Calculated properties

Ta2Nb4As3P3 (Cm), W_Nb (site 1 of 4), substitution level 1/12 by mBEEF (remark: doubtful: it includes the strain energy of another functional's geometry) => substitutional energy 1.4 eV
Pb6SnS3Se4 (P1), neutral V_Pb (site 2 of 6), supercell size: 28 atoms, reference: pure elements by DFT-HSE06 (remark: doubtful: it includes the strain energy of another functional's geometry) => defect formation energy 1.3 eV
InAlAsSb (Pmn21), (100) facet, d_slab = 19.5 Å by HSE12 => electron affinity χ 3.6 eV
hexagonal Mn3Ge, Co_Ge, substitution level 1/6 by DFT-PBEsol => mean density of states in a window of roughly ±0.4 eV centred on E_F 1.211 states/eV per atom, spin polarization near E_F 14.92 %, maximum atom-resolved spin moment 1.624 μB
SnPtSe4 (tin platinum selenide) (P-3m1), neutral V_Pt, supercell size: 48 atoms, reference: pure elements by r2SCAN+D3(BJ)-ATM (remark: doubtful: it includes the strain energy of another functional's geometry) => defect formation energy 3.5 eV
Ca2AlGeAs (P21/m), (010) surface, 16.9 Å film by DFT-HSE06 => theoretical lowest direct bandgap 1.082 eV
NbSe2 (niobium selenide) (P63/mmc), Y_Nb (site 2 of 2), substitution level 1/12 by HSE06+D3(BJ) (remark: doubtful: it includes the strain energy of another functional's geometry) => substitutional energy -0.4 eV
La3Al4Ge2 (lanthanum aluminum germanide) (C2/m), Bi_Ge, substitution level 1/6 by DFT-HSE06 => substitutional energy 0.8 eV
La3GeN (P4/mbm), (100) facet, d_slab = 10.5 Å by DFT-PBEsol => WF 2.1 eV
Mn23C6 (manganese carbide) (Fm-3m), Cu_Mn (12-fold site), substitution level 1/23 by optPBE-vdW (remark: doubtful) => mean density of states in a window of roughly ±0.4 eV centred on E_F 1.032 states/eV per atom, spin polarization near E_F 6.44 %, net magnetic moment of the simulation cell (spin only) 12.31 μB, maximum atom-resolved spin moment 2.403 μB
Nb2W2S5Te3 (P3m1), V substituting for Nb (site 2 of 2), 1 in 6 by HISS (remark: doubtful) => net magnetic moment of the simulation cell (spin only) 0.107 μB
La-Ir-Pd compound La2IrPd (P21/m), (010) facet, d_slab = 4.4 Å by N12 => WF 2.0 eV
Nb4GeSe8 (P-1), neutral Ge_Nb (site 1 of 2), supercell size: 26 atoms, reference: pure elements by rVV10 => defect formation energy 3.1 eV
Zr5TiN (Cm) by PET-OMat-S (machine-learned potential) => G_VRH 44.98 GPa, VRH-averaged elastic modulus E 117.6 GPa, Γ-point frequency of the computational cell's topmost phonon branch 479.1 1/cm, mixing enthalpy with respect to P-31m Zr6N and P-31m Ti6N 24.00 meV/atom, VRH Poisson's ratio 0.307, longitudinal wave speed c_L in a polycrystal 5.101 km/s
YTaGe (yttrium tantalum germanide) (P4/nmm), (100) facet, d_slab = 4.0 Å by vdW-DF3-opt1 => WF 3.5 eV
Mn2IrSi (manganese iridium silicide) (F-43m) by DFT-r2SCAN (remark: doubtful) => volume 14 Å3/atom
K2TeBr4I2 (C2/m), neutral I_Te, 36-atom host supercell by DFT-r2SCAN => theoretical largest eigenvalue gap in the neighborhood of the Fermi level 0.565 eV, theoretical energy separation between the highest filled and lowest empty states 0.565 eV
Y5Ru4Ni (P4/mmm), (101) surface, 13.2 Å film by DFT (LDA) => WF 2.9 eV
Ru-Rh-Pt compound Ru2Rh3Pt4 (C2/m), (100) facet, d_slab = 5.5 Å by r2SCAN+SOC => theoretical VBM–CBM gap 0.0 eV
Li2HgSiSe4 (I-42m), (100) facet, d_slab = 14.3 Å by DFT (LDA) => theoretical VBM–CBM gap 0.6 eV
Nb5B2As (Fmmm), neutral B_i, 32-atom host supercell by DFT-r2SCAN => maximum displacement of a host atom from its unrelaxed position 0.550 Å
Ba-Sr-Pd compound Ba6Sr2Pd (Fm-3m), (111) facet, d_slab = 14.4 Å by DFT-r2SCAN => mean nearest-neighbour distance 3.422 Å, slab thickness between the outermost nuclei 10.95 Å, minimum distance between any two atoms 3.093 Å
AuGaSe2 (Pna21), (010) surface, 8.5 Å film by DFT-PBEsol => mean nearest-neighbour distance 2.427 Å, slab thickness between the outermost nuclei 7.898 Å, minimum distance between any two atoms 2.402 Å
Sc5AlN6 (scandium aluminum nitride) (P-3m1), neutral V_N (site 3 of 3), supercell size: 48 atoms, reference: pure elements by DFT-r2SCAN => defect formation energy 4.1 eV